Simulation summary

K2MoF5 (space group #15)
functional: r2SCAN+U
maximum on-site magnetic moment: 1.73 Bohr magnetons
saturation magnetic polarisation Js: 0.00 T
energy of the lowest non-ferromagnetic order relative to the ferromagnetic state: -2 meV per magnetic atom

NiAu3 (space group #123)
functional: r2SCAN
maximum on-site magnetic moment: 0.57 Bohr magnetons
saturation magnetic polarisation Js: 0.00 T
abs((N_↑ − N_↓)/(N_↑ + N_↓)) at EF: 0.00 %
energy of the lowest non-ferromagnetic order relative to the ferromagnetic state: -18 meV per magnetic atom